First-principles data

Crystal; Case; Method; Remark; Minimum Ge-Ni distance between adsorbate Ge and surface Ni [angstrom]
GeH4 adsorbate on a clean NiSi(010) substrate, space group Pnma (No. 62, standard setting), b shortest; 0.89 intact molecules per nm²; RPBE; "partly dissociated, with a bond stretched by over 18%; the thin slab distorts; the surface is metastable, as it has a lower form; at best metastable, as a reacted form is lower in r2SCAN+rVV10"; 2.40